With PBEsol on rescaled r²SCAN geometries, we obtain for the Ni-H pair (Ni on Cu's site and interstitial H) in Cu in Fm-3m (108-site supercell, 3.99 Å apart, sharing 1 host neighbour, H beside 6 Cu) (remark: not checked against measurements) an E_bind (> 0 attractive, < 0 repulsive) of 0.007 eV. Calculations on the F-S pair, with F off-centre on a vacant Mo site and S on the Mo site, in Mo in Im-3m, No. 229 (supercell with 108 lattice sites) with RPBE on rescaled r²SCAN geometries (remark: the same calculation in r2SCAN missed its lab check on indium's pairs in Cu and Ag; may include binding to the vacancy beside F; the two sharing one site, which wasn't tried, may be lower) yield a binding energy (most stable structure identified, positive for attraction and negative for repulsion) of 1.119 eV. With RPBE on r²SCAN+rVV10 geometries, we obtain for single Sr atom on unsupported 1H-phase MoSe₂ monolayer with one substitutional O at an upper-face Se site (remark: the same calculation in r2SCAN+rVV10 missed its lab check) a depth of the deepest binding site below the free-atom energy (positive if bound) of 1.18 eV, an E_TS − E_free atom for penetration through the sheet of 4.14 eV, an energy at the most stable site relative to an adatom on the pristine sheet of -0.77 eV and a saddle-point energy for permeation through the sheet, relative to an adatom on the pristine sheet of 4.55 eV. With RPBE on rescaled r²SCAN geometries, we obtain for the Mo_Ru-N_i pair in Ru in P6₃/mmc, No. 194 (supercell with 96 lattice sites) (remark: not checked against measurements) a binding energy (most stable structure identified, positive for attraction and negative for repulsion) of 0.391 eV. Calculations on Re/GaS monolayer with one upper-face S monovacancy (one Re atom, no substrate) with rev-vdW-DF2 on r²SCAN+rVV10 geometries (remark: the same calculation in r2SCAN+rVV10 missed its lab check) yield a depth of the deepest binding site below the free-atom energy (positive if bound) of 6.33 eV and an energy at the most stable site relative to an adatom on the pristine sheet of -6.06 eV. Calculations on the Cl_Ni–O_Ni pair (with O off-center) in NiAl in Pm-3m, No. 221 (CsCl prototype, 108-site cell, d_pair = 3.03 Å, d_sites = 2.86 Å, no host atom neighboring both defects, O adjacent to 4 Al + 1 Ni) with r2SCAN (remark: not checked against measurements; may include binding to the vacancy beside O; the interaction reaches far, so further shells and periodic images may matter) yield an E_bind (> 0 attractive, < 0 repulsive) of 0.684 eV. With RPBE on rescaled r²SCAN geometries, we obtain for the interstitial-interstitial H–N complex in Ir in Fm-3m, No. 225 (supercell: 108 sites, separation: 2.20 Å, shared host neighbors: none, Ir neighbors: 3 for H, 4 for N) (remark: not checked against measurements) an E_bind (> 0 attractive, < 0 repulsive) of 0.067 eV. Calculations on the Cu-F pair (Cu on Al's site and F off-centre on a vacant Al site) in Al in Fm-3m (108-site supercell, 2.40 Å apart, on lattice sites 2.82 Å apart, sharing no host neighbours, F beside 2 Al) with RPBE on rescaled r²SCAN geometries (remark: the same calculation in r2SCAN missed its lab check on indium's pairs in Cu and Ag; may include binding to the vacancy beside F; may not be converged with the k-mesh) yield an E_bind (> 0 attractive, < 0 repulsive) of 0.080 eV. With rev-vdW-DF2 on r²SCAN+rVV10 geometries, we obtain for single Sc atom on unsupported 1H-phase WSe₂ monolayer with one substitutional O at an upper-face Se site (remark: the same calculation in r2SCAN+rVV10 missed its lab check) a depth of the deepest binding site below the free-atom energy (positive if bound) of 2.99 eV, an E_TS − E_free atom for penetration through the sheet of 0.09 eV, an energy at the most stable site relative to an adatom on the pristine sheet of -1.50 eV and a saddle-point energy for permeation through the sheet, relative to an adatom on the pristine sheet of 1.58 eV. Calculations on the interstitial-interstitial C–O complex in Co in Fm-3m, No. 225 (108-site cell, pair distance 2.58 Å, 2 common host neighbours, C and O with 6 and 6 Co neighbours respectively, moments antiparallel) with r2SCAN (remark: not checked against measurements; r2SCAN overstates cobalt's moment) yield an E_bind (> 0 attractive, < 0 repulsive) of 0.034 eV. Calculations on single Cd atom on unsupported 1H-phase WSe₂ monolayer with one substitutional O at an upper-face Se site with RPBE on r²SCAN+rVV10 geometries (remark: the same calculation in r2SCAN+rVV10 missed its lab check) yield a depth of the deepest binding site below the free-atom energy (positive if bound) of -0.23 eV, an E_TS − E_free atom for penetration through the sheet of 6.48 eV, an energy at the most stable site relative to an adatom on the pristine sheet of 0.08 eV and a saddle-point energy for permeation through the sheet, relative to an adatom on the pristine sheet of 6.34 eV. Calculations on 1T-SnS₂ monolayer, free-standing, with one top-side S point vacancy and one Pb atom with r²SCAN+rVV10 (remark: this method missed its lab check) yield a depth of the deepest binding site below the free-atom energy (positive if bound) of 3.27 eV, an E_TS − E_free atom for penetration through the sheet of -1.32 eV, an energy change on moving one Pb atom from the bulk to its most stable site of -0.17 eV, a transition-state energy for passing through the sheet, relative to bulk Pb of 1.78 eV, an energy at the most stable site relative to an adatom on the pristine sheet of -1.04 eV and a saddle-point energy for permeation through the sheet, relative to an adatom on the pristine sheet of 0.91 eV.